Simulation summary

With HSE06, we obtain for O_i–Hf_Zr in monoclinic zirconium(IV) oxide (P21/c) (charge -1, spin 1/2, about C1 symmetry, nucleus: Zr with 8 O at 2.06 to 2.37 Å, 2.35 Å from the atom with the most spin) (remark: this charge is never the stable one; the isotropic part is numerically unsure by about 3 MHz; the isotropic part lacks core polarization) a ⁹¹Zr isotropic hyperfine coupling constant of 4.31 MHz.